Simulation summary

According to RPBE on r²SCAN geometries, solute Co atoms in hafnium nitride [Fm$\bar{3}$m] (rich limits from the elemental reference phases or the onset of spontaneous vacancy formation, neglecting secondary compound phases) (remark: not checked against measurements) has an equilibrium activation energy of diffusion as an interstitial, from its most stable site (Hf-rich) of 4.75 eV and an equilibrium activation energy of diffusion as an interstitial, from its most stable site (N-rich) of 4.72 eV.

According to r²SCAN, solute In atoms in nickel monosilicide [Pnma] (rich limits from the elemental reference phases or the onset of spontaneous vacancy formation, neglecting secondary compound phases) (remark: not checked against measurements) has an equilibrium activation energy of diffusion as an interstitial, from its most stable site (Ni-rich) of 5.30 eV and an equilibrium activation energy of diffusion as an interstitial, from its most stable site (Si-rich) of 4.36 eV.

At the PBEsol on r²SCAN geometries level, solute Sn atoms in pentatitanium trisilicide [P6$_3$/mcm] (rich limits from the elemental reference phases or the onset of spontaneous vacancy formation, neglecting secondary compound phases) (remark: not checked against measurements; this route is in doubt) shows an equilibrium activation energy of diffusion as an interstitial, from its most stable site (Ti-rich) of 4.44 eV and an equilibrium activation energy of diffusion as an interstitial, from its most stable site (Si-rich) of 3.09 eV.

At the r²SCAN level, dissolved Co in ZrN [Fm-3m] (rich limits set by the pure elements or spontaneous vacancies, ignoring other compounds) (remark: not checked against measurements) shows an equilibrium activation energy of diffusion as an interstitial, from its most stable site (Zr-rich) of 4.47 eV and an equilibrium activation energy of diffusion as an interstitial, from its most stable site (N-rich) of 5.46 eV.

According to RPBE on r²SCAN geometries, dissolved Au in Ta2N [P-31m] (rich limits set by the pure elements or spontaneous vacancies, ignoring other compounds) (remark: not checked against measurements) has an equilibrium activation energy of diffusion as an interstitial, from its most stable site (Ta-rich) of 5.34 eV and an equilibrium activation energy of diffusion as an interstitial, from its most stable site (N-rich) of 6.51 eV.

According to optB86b-vdW on r²SCAN geometries, solute Mg atoms in cobalt disilicide [Fm$\bar{3}$m] (rich limits from the elemental reference phases or the onset of spontaneous vacancy formation, neglecting secondary compound phases) (remark: not checked against measurements) has an equilibrium activation energy of diffusion as an interstitial, from its most stable site (Co-rich) of 3.21 eV and an equilibrium activation energy of diffusion as an interstitial, from its most stable site (Si-rich) of 2.54 eV.

At the RPBE on r²SCAN geometries level, solute Co atoms in tantalum carbide [Fm$\bar{3}$m] (rich limits from the elemental reference phases or the onset of spontaneous vacancy formation, neglecting secondary compound phases) (remark: not checked against measurements) shows an equilibrium activation energy of diffusion as an interstitial, from its most stable site (Ta-rich) of 4.60 eV and an equilibrium activation energy of diffusion as an interstitial, from its most stable site (C-rich) of 5.02 eV.

According to r²SCAN, dissolved Mo in NbN [P-6m2] (rich limits set by the pure elements or spontaneous vacancies, ignoring other compounds) (remark: not checked against measurements) has an equilibrium activation energy of diffusion as an interstitial, from its most stable site (Nb-rich) of 12.38 eV and an equilibrium activation energy of diffusion as an interstitial, from its most stable site (N-rich) of 15.03 eV.

At the PBEsol on r²SCAN geometries level, dissolved Ni in W2C [P-31m] (rich limits set by the pure elements or spontaneous vacancies, ignoring other compounds) (remark: not checked against measurements) shows an equilibrium activation energy of diffusion as an interstitial, from its most stable site (W-rich) of 3.85 eV and an equilibrium activation energy of diffusion as an interstitial, from its most stable site (C-rich) of 3.96 eV.

At the RPBE on r²SCAN geometries level, dissolved Au in TiN [Fm-3m] (rich limits set by the pure elements or spontaneous vacancies, ignoring other compounds) (remark: not checked against measurements) shows an equilibrium activation energy of diffusion as an interstitial, from its most stable site (Ti-rich) of 7.70 eV and an equilibrium activation energy of diffusion as an interstitial, from its most stable site (N-rich) of 7.77 eV.

At the r²SCAN level, solute W atoms in dititanium nitride [P4$_2$/mnm] (rich limits from the elemental reference phases or the onset of spontaneous vacancy formation, neglecting secondary compound phases) (remark: not checked against measurements) shows an equilibrium activation energy of diffusion as an interstitial, from its most stable site (Ti-rich) of 5.59 eV and an equilibrium activation energy of diffusion as an interstitial, from its most stable site (N-rich) of 7.79 eV.